Simulation summary

## MnCoPd2 in Pmmm, (110) surface, 4.4 Å film
PBE results
surface energy: 1.46 J/m²

## Ga2AlAs2Sb in I-4m2, (100) surface, 8.4 Å film
PET-OMat-S+D3(BJ) (machine-learned potential) results
surface energy: 0.77 J/m²

## MnP-type PtSi, (0 0 1) surface, 12.0 Å thick film
PBEsol results
remark: doubtful: it includes the strain energy of another functional's geometry
surface energy: 1.86 J/m²

## Pt, (1 1 1) surface, 20.6 Å thick film
MACE-MPA-0 (machine-learned potential) results
surface energy: 1.67 J/m²
expt.: Pt (Fm-3m): mean surface energy 2.28 J/m² (solid at melting point)

## LiPt in P-6m2, (11-20) surface, 6.9 Å thick film
PBEsol results
remark: doubtful: it includes the strain energy of another functional's geometry
surface energy: 1.65 J/m²

## FeCrSi2 in P21, (001) surface, 4.5 Å film
PBEsol results
surface energy: 2.47 J/m²

## WMoSi4 in C2/m, (1 0 0) surface, 3.9 Å thick film
PBEsol results
remark: doubtful: it includes the strain energy of another functional's geometry
surface energy: 2.63 J/m²

## TiSi2-type TiGe2, (1 0 0) surface, 5.0 Å thick film
optB88-vdW results
remark: doubtful: it includes the strain energy of another functional's geometry
surface energy: 1.41 J/m²

## rutile VO2 in P42/mnm, (1 0 0) surface, 4.6 Å thick film
PBE results
surface energy: 0.59 J/m²

## AuPb2Sn2 in Aea2, (1 0 0) surface, 13.9 Å thick film
PET-MAD-S 1.6 (machine-learned potential) results
surface energy: 0.45 J/m²

## rock-salt LuSe, (1 1 0) surface, 11.9 Å thick film
PET-OMat-S (machine-learned potential) results
surface energy: 0.59 J/m²

## ScAuGe in P63mc, (11-20) surface, 4.3 Å thick film
MACE-MPA-0 (machine-learned potential) results
remark: doubtful: the cells may differ in a second way, such as a distortion that only some of them made, so their differences needn't come from the stated change
surface energy: 1.08 J/m²